Compound, Symmetry, Functional, Average volume per atom [A^3/atom]
K3AgNiO3, I4mm, r2SCAN, 20.1